Calculated properties

Cs₃Cl₂Br (space group P3̄m1), (101̄0) surface, 12.8 Å film
functional: HSE
average distance from each atom to its closest neighbor: 3.347 angstrom
film thickness (nucleus to nucleus): 11.26 angstrom
minimum nearest-neighbour distance: 3.230 angstrom

CsZnInP₂ (space group C2/m), (010) surface, 4.2 Å film
functional: HSE
average distance from each atom to its closest neighbor: 2.569 angstrom
film thickness (nucleus to nucleus): 3.175 angstrom
minimum nearest-neighbour distance: 2.303 angstrom